Calculated properties

Within rev-vdW-DF2, Rh(100) with adsorbed Rh(C<sub>2</sub>H<sub>4</sub>)<sub>2</sub> is found to have a shortest bond from adsorbate Rh to surface Rh of 2.56 Å, a shortest bond from adsorbate C to surface Rh of 2.10 Å, a longest Rh-C bond length within the adsorbate of 2.49 Å, a longest C-C bond length within the adsorbate of 1.48 Å, a Rh-H bond length within the adsorbate of 1.91 Å and a C-H bond length within the adsorbate of 1.15 Å.